{"formula": "LaCl2I", "sg": "P21/m", "xc": "DFT-PBEsol", "bulk modulus [GPa]": 31}
{"formula": "AgCuCdSnS4", "sg": "I-4", "xc": "DFT-r2SCAN", "median optical excitation energy [eV]": 3.985}
{"formula": "PNBrCl", "sg": "Cm", "case": "1 + 1 superlattice", "xc": "MS1", "remark": "doubtful", "hole effective mass (harmonic mean over directions) [m₀]": 2.841}
{"formula": "NbPd2Al", "sg": "P63/mmc", "xc": "DFT-r2SCAN", "DOS within ~0.4 eV of E_F [states/eV per atom]": 0.570}
{"formula": "Ca4CdSn2", "sg": "R-3m", "xc": "MACE-MPA-0 (machine-learned potential)", "formation energy per atom [eV per atom]": -0.57}
{"formula": "Sr2AlInSn3", "sg": "Cm", "case": "1 + 1 superlattice", "xc": "DFT-r2SCAN", "volume [Å³/atom]": 29.4}
{"formula": "MgY3Al2", "sg": "P4/mmm", "xc": "HISS", "volume [Å³/atom]": 24.6}
{"formula": "TiGeO4", "sg": "I41/amd", "xc": "DFT-HSE06", "volume [Å³/atom]": 10.4}
{"formula": "Ti2HfTaC2N2", "sg": "C2/m", "case": "2/2 superlattice", "xc": "DFT-r2SCAN", "formation energy per atom [eV per atom]": -1.39}
{"formula": "Ge4N4SO", "sg": "Cm", "xc": "DFT-r2SCAN", "volume [Å³/atom]": 14.6}
{"formula": "Ir2TeSeF2", "sg": "P3m1", "case": "1/1 superlattice", "xc": "DD-r²SCANH", "calculated band gap E_g [eV]": 1.90}
{"formula": "chalcopyrite MgSiP2", "xc": "DFT-r2SCAN", "m_e* [m₀]": 0.35}
{"formula": "Nb2MoCu", "sg": "P4/mmm", "xc": "RPA@r²SCAN", "formation energy per atom [eV per atom]": 0.02}
{"formula": "Nb10CuAg", "sg": "Cmmm", "case": "1/1 superlattice", "xc": "DFT (LDA)", "DOS within ~0.4 eV of E_F [states/eV per atom]": 1.013}
{"formula": "Ta2Co3Ru", "sg": "R-3m", "xc": "DFT-r2SCAN", "DOS within ~0.4 eV of E_F [states/eV per atom]": 0.986, "near-E_F spin polarization [%]": -12.96, "largest on-site spin moment [Bohr magnetons]": 1.477}
{"formula": "LaYFe2C4", "sg": "P1", "case": "1/1 superlattice", "xc": "DFT-r2SCAN", "remark": "doubtful", "formation energy per atom [eV per atom]": -0.27}